DFT results

Task: estimate the RPBE//r2SCAN+rVV10 result for the reaction AlHMe2 → AlMe2* + H* (dissociative adsorption) on adsorbate-free W(110) (1.13 nm² surface cell) (remark: r2SCAN+rVV10 missed its lab check on barriers; a barrierless path may exist; a lower path may exist).
Answer: activation barrier relative to the adsorbed state 0.12 eV, ΔE_TS with reactants at infinite separation as reference -1.74 eV and reverse activation barrier E_a(rev) 0.18 eV

Task: estimate the r2SCAN+rVV10 result for the reaction N-H* + CoCp(CO)2 → N-Co(CO)2* + CpH (first ligand exchange) on β-Si3N4(0001) with 6.0 surface NH2 and 6.0 surface NH species per square nanometre (1.50 nm² surface cell) (remark: this method missed its lab check on barriers).
Answer: activation barrier relative to the adsorbed state 2.16 eV, ΔE_TS with reactants at infinite separation as reference 1.59 eV and reverse activation energy from the adsorbed products 0.37 eV

Task: estimate the r2SCAN+rVV10 result for the reaction O-Sb(OEt)2* + H2O → O-Sb(OH)(OEt)* + EtOH (co-reactant's ligand exchange; following O-H* + Sb(OEt)3 → O-Sb(OEt)2* + EtOH; the grafted Sb is bonded to one O of the surface) on hydroxylated α-cristobalite SiO2(101) with 4.9 single silanols per nm² (1.63 nm² surface cell) (remark: this method missed its lab check on barriers).
Answer: activation barrier relative to the adsorbed state 0.92 eV, ΔE_TS with reactants at infinite separation as reference 0.12 eV, reverse activation energy from the adsorbed products 0.04 eV and overall energy barrier including desorption (largest rise from any state to a later one) 1.05 eV

Q: What does r2SCAN+rVV10 give for the etch step (*Si)2(*SiI)SiI + MeOH(g) → (*Si)2(*SiI)Si(OCH3) + HI(g) (MeOH replacing I) on I-terminated Si(100)-(2×1) (one I per dimer atom) (1.18 nm² surface cell) (remark: this method missed its lab check on barriers; includes the strain of a crowded layer)?
A: The activation barrier relative to the adsorbed reactants is 1.76 eV, the saddle-point energy relative to the separated-reactant asymptote is 1.51 eV and the overall energy barrier (largest increase from any state to a subsequent one, including desorption) is 1.76 eV.

Task: estimate the r2SCAN+rVV10 result for the reaction TaCl5 → TaCl4* + Cl* (dissociative adsorption) on adsorbate-free Rh(111) (0.99 nm² surface cell) (remark: this method missed its lab check on barriers; r2SCAN+rVV10's magnetism here may be an artefact).
Answer: activation barrier relative to the adsorbed state 0.07 eV, ΔE_TS with reactants at infinite separation as reference -3.47 eV and reverse activation barrier E_a(rev) 0.48 eV

Q: What does rev-vdW-DF2//r2SCAN+rVV10 give for the reaction MoCl5 → MoCl4* + Cl* (dissociative adsorption) on bare Cu(100) (1.01 nm² cell) (remark: r2SCAN+rVV10 missed its lab check on barriers; the saddle may be that of another motion)?
A: The activation barrier relative to the adsorbed state is 0.22 eV, the ΔE_TS with reactants at infinite separation as reference is -2.96 eV and the reverse activation barrier E_a(rev) is 0.49 eV.

Q: What does rev-vdW-DF2//r2SCAN+rVV10 give for the reaction SiHCl2* → SiHCl* + Cl* (decomposition of an adsorbed fragment; the group's Cl moves to a surface Ge atom that is bonded to its site, and its Si atom bonds to a surface Ge atom that is bonded to its site) at neighbouring atoms of two dimers in one row (Ge-SiHCl2 and Ge-H) on clean Ge(001)-(2×1) apart from the reaction site (2.56 nm² surface cell) (remark: r2SCAN+rVV10 missed its lab check on barriers; a state with two lone dangling bonds may have a lower, spin-polarized form; the reference surface relaxed to a lower form)?
A: The forward activation energy is 0.81 eV and the reverse activation barrier E_a(rev) is 0.28 eV.

Q: What does RPBE//r2SCAN+rVV10 give for the reaction N-H* + MoO2Cl2 → N-MoO2Cl* + HCl (first ligand exchange) on θ-TaN(0001) terminated by a full layer of NH at the sites of the next N layer (0.89 nm² surface cell) (remark: r2SCAN+rVV10 missed its lab check on barriers; a higher saddle may lie on the way; a lower path may exist; a structure isn't fully relaxed; its electronic state is in doubt)?
A: The activation barrier relative to the adsorbed state is 1.81 eV and the reverse activation energy from the adsorbed products is 1.85 eV.

Q: What does RPBE//r2SCAN+rVV10 give for the reaction F* + H* → HF(g) (recombinative desorption) at two top atoms that face each other across a trough (Ge-F and Ge-H) on H/Si(110) surface, H-covered everywhere but the reaction site (1.25 nm² surface cell) (remark: r2SCAN+rVV10 missed its lab check on barriers)?
A: The forward activation energy is 1.65 eV, the reverse activation energy from the adsorbed products is -0.01 eV and the overall energy barrier including desorption (largest rise from any state to a later one) is 1.70 eV.

Task: estimate the RPBE//r2SCAN+rVV10 result for the reaction O-AlMeCl* + H2O → O-AlCl(OH)* + CH4 (co-reactant's ligand exchange; following O-H* + AlMe2Cl → O-AlMeCl* + CH4; the grafted Al is bonded to one O and one OH of the surface) on hydroxylated m-HfO2(-111) (2.3 terminal OH nm⁻², 2.3 bridging OH nm⁻²) (1.31 nm² surface cell) (remark: r2SCAN+rVV10 missed its lab check on barriers; a higher saddle may lie on the way; a lower path may exist; the barrier may be largely the molecule's release from another site).
Answer: activation barrier relative to the adsorbed state 1.56 eV, ΔE_TS with reactants at infinite separation as reference 0.84 eV and reverse activation energy from the adsorbed products 1.97 eV

Q: What does ωB97M-V//r2SCAN+rVV10 give for the reaction Si2H6(g) → SiH3* + SiH3* (dissociative adsorption; SiH3 goes to the Ga atom and SiH3 to the As atom) at two top atoms that face each other across a trough (bare Ga and bare As) on clean GaAs(110) surface (1.35 nm² surface cell) (remark: r2SCAN+rVV10 missed its lab check on barriers)?
A: The activation barrier relative to the adsorbed state is 1.73 eV, the ΔE_TS with reactants at infinite separation as reference is 1.05 eV, the reverse activation barrier E_a(rev) is 1.50 eV and the effective energy barrier (largest climb from any state to any later state on the path) is 1.73 eV.

Task: estimate the rev-vdW-DF2 on r2SCAN+rVV10 geometries result for the reaction Hf-O + H2 → Hf-H + H-O of one molecule with one Hf-O bond in glassy HfAl2O5 (at the bond giving the lowest saddle point located) (remark: barely checked against measurements; a learned potential made the glass; probably about 0.2 eV too low, to judge by coupled cluster on molecules; the search is unsure in glasses with a metal; the attacked bond doesn't fully break; includes the molecule's move from another atom, where it may react more easily).
Answer: activation energy relative to the molecule's lowest-energy state next to the bond 0.41 eV

Task: estimate the HSE06-D3(BJ)//r2SCAN+rVV10 result for the etch step (*C)2(*CH)CH + NF2(g) → (*C)2(*CH)C• + NHF2(g) (NF2• taking H) on H-terminated diamond(100)-(2×1), one H per dimer atom (1.01 nm² surface cell) (remark: this method missed its lab check on barriers; semilocal DFT tends to lower or remove radicals' barriers).
Answer: activation barrier relative to the adsorbed reactants 1.06 eV, saddle-point energy relative to the separated-reactant asymptote 0.96 eV and overall energy barrier (largest increase from any state to a subsequent one, including desorption) 1.43 eV

Q: What does r2SCAN+rVV10 give for the reaction AsH3(g) → AsH2* + H* (dissociative adsorption; AsH2 goes to the Ga atom and H to the N atom) at two bonded surface atoms (bare Ga and bare N) on clean GaN(11-20) surface (1.14 nm² supercell) (remark: this method missed its lab check on barriers; a higher saddle may lie on the way)?
A: The energy barrier relative to the adsorbed reactants is 1.11 eV, the saddle-point energy relative to the reactant asymptote is 0.24 eV and the reverse activation barrier E_a,r is 2.05 eV.

Q: What does r2SCAN+rVV10 give for the reaction H2O(g) → OH* + H* (dissociative adsorption; OH goes to the Sn atom and H to the Ge atom) at neighbouring atoms of two dimers in one row (bare Ge and bare Sn) on clean Ge(001)-2x1 (2.56 nm² surface cell) (remark: this method missed its lab check on barriers)?
A: The activation barrier relative to the adsorbed state is 0.88 eV, the ΔE_TS with reactants at infinite separation as reference is 0.20 eV and the reverse activation barrier E_a(rev) is 0.95 eV.

Task: estimate the r2SCAN on r2SCAN+rVV10 geometries result for the reaction Si-O + H2 → Si-H + H-O of one molecule with one Si-O bond in glassy La2Si2O7 (scission of one typical 1.61 Å bond, first shell of attacked Si: 4 O, of departing O: 1 Si + 2 La, O-centered angles involving this bond 95° and 139°) (remark: barely checked against measurements; a learned potential made the glass; other bonds change too; probably about 0.2 eV too low, to judge by coupled cluster on molecules; the search is unsure in glasses with a metal; includes the molecule's move from another atom, where it may react more easily; the attacked bond doesn't fully break).
Answer: activation energy relative to the molecule's lowest-energy state next to the bond 2.28 eV

Task: estimate the r2SCAN+rVV10 result for the etch step Cl2(g) → Cl (on 1 As) + Cl (on 1 In) (Cl2 breaking its Cl-Cl bond) on bare (110) surface of InAs (1.57 nm² surface cell) (remark: not checked against measurements; no saddle was found).
Answer: activation energy relative to the start of the reaction path 0.00 eV

Task: estimate the ωB97M-V//r2SCAN+rVV10 result for the reaction O-AlEt2* + H2O2 → O-AlEt(OEt)* + H2O (oxidant's insertion; following O-H* + AlEt3 → O-AlEt2* + C2H6; the grafted Al is bonded to one O and one OH of the surface) on hydroxylated α-Al2O3(0001), with 15.3 bridging OH per nm² (1.37 nm² cell) (remark: not checked against measurements).
Answer: activation barrier relative to the adsorbed state 0.76 eV, ΔE_TS with reactants at infinite separation as reference -0.02 eV, reverse activation energy from the adsorbed products 4.91 eV and overall energy barrier including desorption (largest rise from any state to a later one) 0.76 eV

Task: estimate the RPBE//r2SCAN+rVV10 result for the reaction BCl3 → BCl2* + Cl* (dissociative adsorption) on bare TiN(100) (1.16 nm² cell) (remark: r2SCAN+rVV10 missed its lab check on barriers; its electronic state is in doubt).
Answer: activation barrier relative to the adsorbed state 0.15 eV, ΔE_TS with reactants at infinite separation as reference -0.74 eV, reverse activation barrier E_a(rev) -0.04 eV and effective energy barrier (largest climb from any state to any later state on the path) 0.19 eV

Q: What does r2SCAN+rVV10 give for the reaction O-H* + InCl3 → O-InCl2* + HCl (first ligand exchange) on hydroxylated wurtzite ZnO(0001), with 5.6 bridging OH per nm² (1.08 nm² cell) (remark: this method missed its lab check on barriers; the polar slab has an unscreened field; the saddle may be that of another motion)?
A: The E_a from an intermediate is 2.30 eV, the saddle-point energy relative to the reactant asymptote is -1.47 eV, the reverse energy barrier starting from an intermediate is 1.09 eV and the overall energy barrier including desorption (largest rise from any state to a subsequent one) is 2.76 eV.

Q: What does RPBE//r2SCAN+rVV10 give for the reaction CH3* + H* → CH4(g) (recombinative desorption) at two bonded surface atoms (Ga-CH3 and P-H) on otherwise adsorbate-free GaP(110) (1.25 nm² supercell) (remark: r2SCAN+rVV10 missed its lab check on barriers; a higher saddle may lie on the way)?
A: The activation energy E_a is 1.75 eV and the reverse activation energy relative to the adsorbed products is 1.98 eV.

Q: What does ωB97M-V//r2SCAN+rVV10 give for the reaction O-H* + YCp3 → O-Y(C5H5)2* + CpH (first ligand exchange) on hydroxylated bixbyite Y2O3(111) with 3.1×10¹⁴ cm⁻² bridging OH groups (1.94 nm² surface cell) (remark: r2SCAN+rVV10 missed its lab check on barriers; a higher saddle may lie on the way)?
A: The activation barrier relative to the adsorbed state is 1.03 eV, the ΔE_TS with reactants at infinite separation as reference is -0.62 eV, the reverse activation energy from the adsorbed products is 0.63 eV and the overall energy barrier including desorption (largest rise from any state to a later one) is 1.03 eV.

Task: estimate the rev-vdW-DF2//r2SCAN+rVV10 result for the reaction O-Ti(NMe2)3* + H2O → O-Ti(NMe2)2(OH)* + HNMe2 (co-reactant's ligand exchange; following O-H* + Ti(NMe2)4 → O-Ti(NMe2)3* + HNMe2; the grafted Ti is bonded to two O of the surface) on monoclinic ZrO2(-111) hydroxylated to 4.5 bridging OH/nm² (1.33 nm² supercell) (remark: r2SCAN+rVV10 missed its lab check on barriers; a higher saddle may lie on the way; a lower path may exist; the barrier may be largely the molecule's release from another site).
Answer: energy barrier relative to the adsorbed reactants 1.36 eV, saddle-point energy relative to the reactant asymptote 0.29 eV and reverse activation energy relative to the adsorbed products 0.64 eV

Task: estimate the RPBE//r2SCAN+rVV10 result for the etch step *ReF4 + *F → ReF5(g) (the Re is an adatom, and takes F from the terrace) on F-covered Re(0001) (3.8 F atoms per nm² on the terrace) (1.05 nm² surface cell) (remark: not checked against measurements).
Answer: barrier height 1.16 eV and reverse activation energy from the adsorbed products -0.05 eV

Q: What does RPBE//r2SCAN+rVV10 give for the reaction O-In(NMe2)2* + H2O → O-In(NMe2)(OH)* + HNMe2 (co-reactant's ligand exchange; following O-H* + In(NMe2)3 → O-In(NMe2)2* + HNMe2; the grafted In is bonded to two O of the surface) on hydroxylated bixbyite In2O3(111) with 3.4×10¹⁴ cm⁻² bridging OH groups (1.78 nm² surface cell) (remark: r2SCAN+rVV10 missed its lab check on barriers; a higher saddle may lie on the way; the barrier may be largely the molecule's release from another site)?
A: The kinetic barrier, largest minimum-to-TS energy rise is 0.49 eV, the ΔE_TS with reactants at infinite separation as reference is -0.16 eV, the backward barrier, largest climb from a minimum to a saddle is 0.19 eV and the overall energy barrier including desorption (largest rise from any state to a later one) is 0.49 eV.

Q: What does HSE06-D3(BJ)//r2SCAN+rVV10 give for the ligand transfer F* + SiCl4 → Cl* + SiFCl3, which hands Cl to a top Li atom (originally bonded to 5 F) on (100) surface of LiF (1.18 nm² surface cell) (remark: r2SCAN+rVV10 missed its lab check on barriers; a higher saddle may lie on the way; a lower path may exist; the saddle covers only a later part of the step)?
A: The activation barrier relative to the adsorbed state is 0.93 eV, the saddle-point energy relative to the separated reactants is 0.28 eV and the overall barrier including desorption (largest rise from any state to a later one) is 0.93 eV.

Q: What does RPBE//r2SCAN+rVV10 give for the ligand transfer F* + AlCl(CH3)2 → CH3* + AlFCl(CH3), which hands CH3 to a top Sc atom (originally bonded to 5 F; already with 2 CH3 in place of as many F) on (100) ScF3 at the fivefold site (1.62 nm² surface cell) (remark: r2SCAN+rVV10 missed its lab check on barriers; a lower path may exist)?
A: The activation barrier relative to the adsorbed state is 2.09 eV and the saddle-point energy relative to the separated reactants is 1.11 eV.